r2SCAN with semicore states gives an O atom (bonded to 3 In at 2.06 to 2.11 Å) in amorphous mixed oxide of indium, gallium and zinc in the atomic proportions 2:1:1 (defect-free, quenched sample 7) (remark: such values missed their lab check; a learned potential made the glass) a ¹⁷O quadrupolar coupling constant C_Q of 5.58 MHz.